Simulation summary

Formula & Space group & Method & Volume [Å³ per atom] \\
\hline
Ti3GeC2 & P63/mmc & revPBE & 12.6 \\